r2SCAN ΔSCF on r2SCAN+rVV10 geometries predicts that a surface Ru atom (bonded to H and 9 Ru, and to Si of the adsorbate; 0.1 Å above the adsorbate-free surface's top heavy atom) beside intact adsorbed SiH2 on clean Ru(0001) (coverage = 0.99/nm2) (remark: its lab check passed, but had no case like this; partly dissociated, with a bond stretched by over 18%; at best metastable, as a reacted form is lower) has a Ru 3d5/2 core-electron binding energy (CEBE) from E_F on a scale anchored to one measured line of 279.81 eV, a Ru 3d5/2 binding energy shift relative to the substrate peak of -0.18 eV, a Ru 3d5/2 BE shift from the substrate line (initial-state part only) of -0.23 eV and a final-state relaxation term in BE(Ru 3d5/2) − BE(substrate Ru 3d5/2) of 0.05 eV.

RPBE ΔSCF on r2SCAN+rVV10 geometries predicts that a surface Ru atom (bonded to 6 Al and 4 Ru, and to O of the adsorbate; level with the adsorbate-free surface's top heavy atom) beside intact adsorbed EtCOOH on bare RuAl(110) (coverage 1.00 per nm²) (remark: its lab check passed, but had no case like this; its calibration, in a metal, may not carry over) has a Ru 3d5/2 core-electron binding energy (CEBE) from E_F on a scale anchored to one measured line of 278.70 eV.